First-principles data

rev-vdW-DF2//r²SCAN+rVV10 gives the reaction Y* + GaCl3(g) → [1 Ga in Y's place]* + YCl3(g) at a top Y atom (originally bonded to 5 O) on adsorbate-free Y2O3(111) (bixbyite) (1.94 nm² slab cell) (remark: not checked against measurements) a ΔE_rxn of the conversion of 1.75 eV. r²SCAN+rVV10 gives the reaction Ti* + WCl6(g) → [1 W in Ti's place, with 2 Cl adsorbed]* + TiCl4(g) at a top Ti atom (originally bonded to 5 O) on pristine anatase TiO2(101) (1.55 nm² slab cell) (remark: not checked against measurements) a ΔE_rxn of the conversion of -1.53 eV.